First-principles data

Al on Ti's site in a stack of amorphous HfO2 between TiN(111) electrodes with 5.2 more O per nm², in the electrode's outer plane at interface 1, at a site bonded to 3 N + 3 O, 8.6×10¹³ per cm² by PBEsol (remark: one site in one model; not checked against measurements) => ΔEf at the electrode EF, fcc Al and hcp Ti as chemical-potential references 1.44 eV